DFT results

tetragonal Ni2PtY3 (P4/mmm, tetragonal) by MACE-MPA-0 (machine-learned potential) -> VRH shear modulus G 29.40 GPa, VRH-averaged elastic modulus E 79.25 GPa, C11 137.5 GPa, C12 58.76 GPa, C13 61.88 GPa, C33 140.3 GPa
hexagonal BaCdCu (P-6m2, hexagonal) by PET-OMat-S (machine-learned potential) -> VRH shear modulus G 9.62 GPa, VRH-averaged elastic modulus E 26.23 GPa, C11 52.17 GPa, C12 36.35 GPa, C13 22.34 GPa, C33 35.61 GPa